Computed values

When Hf₃Zr₃GaBi₂ [P6̄2m, No. 189] is calculated with WC (remark: doubtful: it includes the strain energy of another functional's geometry), the E_form is -0.4 eV atom⁻¹. When ordered Ir₂Si₀.₅Ge₀.₅ [Pmn2₁, No. 31] is calculated with AM05 (remark: doubtful: it includes the strain energy of another functional's geometry), the E_form is -0.3 eV atom⁻¹. When InSeBr [P3m1] is calculated with r2SCAN+D3(BJ), the E_form is -0.9 eV atom⁻¹. We ran DFT-r2SCAN on C4Cl3CoO4Si [R3] (remark: doubtful: it includes the strain energy of another functional's geometry) and found that its E_form is -0.9 eV atom⁻¹. We ran DFT-PBEsol on Ca3Nb2TiO9 [P-3m1] and found that its E_form is -3.0 eV atom⁻¹. When TiPt7 [P-6m2] is calculated with r2SCAN+rVV10 (remark: doubtful: it includes the strain energy of another functional's geometry), the E_form is -0.4 eV atom⁻¹. When Cs2NbBr4I2 [I4/mmm] is calculated with SOGGA, the E_form is -1.4 eV atom⁻¹. We ran MACE-MPA-0 (machine-learned potential) on Sc₃TiAl₂O₉ [P3̄m1, No. 164] and found that its E_form is -3.0 eV atom⁻¹. When Fe₅RhNi₂ [I4/mmm, No. 139] is calculated with MACE-MPA-0 (machine-learned potential), the E_form is 0.0 eV atom⁻¹. When Mo2WAl3O12 [C2/m] is calculated with DFT-PBEsol, the E_form is -2.5 eV atom⁻¹. We ran DFT-r2SCAN on LaCoInGaBi [P1, No. 1] and found that its E_form is -0.4 eV atom⁻¹. When Ti3Mo5 [Cmmm] is calculated with BEEF-vdW (remark: doubtful: it includes the strain energy of another functional's geometry), the E_form is -0.1 eV atom⁻¹. When BaSrTa2O6 [P4/mmm] is calculated with MACE-MPA-0 (machine-learned potential), the E_form is -3.0 eV atom⁻¹. When Cd₂CoHgTe₄ [Pmm2, No. 25] is calculated with N12 (remark: doubtful: it includes the strain energy of another functional's geometry), the E_form is -0.1 eV atom⁻¹. When InAl₂C [R3̄m, No. 166] is calculated with DFT (LDA) (remark: doubtful: it includes the strain energy of another functional's geometry), the E_form is 0.0 eV atom⁻¹. We ran DFT-PBEsol on ordered Ti₀.₂₅Zr₀.₇₅S₁.₅Se₀.₅ [R3̄m, No. 166] and found that its E_form is -1.4 eV atom⁻¹. We ran DFT-HSE06 on Hf11Mo [Immm] and found that its E_form is 0.1 eV atom⁻¹. We ran r2SCAN+rVV10 on CeFeC2 [Cc] (remark: doubtful: it includes the strain energy of another functional's geometry) and found that its E_form is -0.3 eV atom⁻¹. When Y₂InGaAl₃N₇ [Cm, No. 8] is calculated with DFT-PBEsol, the E_form is -1.1 eV atom⁻¹. When V3Rh2 [C2/c] is calculated with r2SCAN+rVV10, the E_form is -0.2 eV atom⁻¹. We ran PET-OMAD-S (machine-learned potential) on Au2CdGeSe2Te2 [Fmm2] and found that its E_form is -0.1 eV atom⁻¹. When V₅Se₄ [I4/m, No. 87] is calculated with DFT-PBEsol, the E_form is -0.7 eV atom⁻¹. When Co₃CuAl₄ [P2/m, No. 10] is calculated with MACE-MPA-0 (machine-learned potential), the E_form is -0.4 eV atom⁻¹. We ran DFT (LDA) on AlB2-type TaB₂ and found that its E_form is -0.7 eV atom⁻¹. When it is measured, the formation enthalpy is -209.3 kJ/mol (298 K). We ran r2SCAN+rVV10 on Zn4SSe3 [Pmm2] and found that its E_form is -0.9 eV atom⁻¹. We ran PET-OMat-S (machine-learned potential) on SrMgLiSi₂ [P4₂/mmc, No. 131] and found that its E_form is -0.3 eV atom⁻¹. When YScS [P4/nmm, No. 129] is calculated with DFT-r2SCAN, the E_form is -1.3 eV atom⁻¹. We ran optB88-vdW on ordered ScInSe₀.₅S₂.₅ [Cm, No. 8] (remark: doubtful: it includes the strain energy of another functional's geometry) and found that its E_form is -1.4 eV atom⁻¹. When Sr₄Al₅La [P4/mmm, No. 123] is calculated with optB88-vdW (remark: doubtful: it includes the strain energy of another functional's geometry), the E_form is -0.2 eV atom⁻¹. When V₆MnCo [Amm2, No. 38] is calculated with r2SCAN+rVV10, the E_form is -0.1 eV atom⁻¹. When MgSc₂Rh [P4/mmm, No. 123] is calculated with SCAN, the E_form is -0.6 eV atom⁻¹. When NaNbS₂ [P6̄m2, No. 187] is calculated with RPA@r2SCAN, the E_form is -1.5 eV atom⁻¹.